Calculated properties

Within DD-RSH-CAM, Ni at an interstitial site (Ni(i)) in 3C-GaP is found to have a d_min(Ni–P), q = +2 of 2.38 Å, a d_min(Ni–P), q = +1 of 2.37 Å and a d_min(Ni–P), q = 0 of 2.25 Å.
Ni at an interstitial site (Ni(i)) in ZB InP was studied in r2SCAN+rVV10, where its d_min(Ni–P), q = +1 equals 2.28 Å.
Within DD-RSH-CAM, Ni at an interstitial site (Ni(i)) in zinc-blende AlP (F-43m) is found to have a d_min(Ni–P), q = +2 of 2.39 Å and a d_min(Ni–P), q = +1 of 2.37 Å.
Ni on B's site in zinc-blende BP (F-43m) was studied in DD-RSH-CAM, where its d_min(Ni–P), q = +1 equals 2.16 Å, its off-centre displacement of the Ni atom at charge +1 equals 0.12 Å, its d_min(Ni–P), q = 0 equals 2.13 Å, its off-centre displacement of the Ni atom at charge 0 equals 0.19 Å, its d_min(Ni–P), q = -1 equals 2.12 Å and its off-centre displacement of the Ni atom at charge -1 equals 0.17 Å.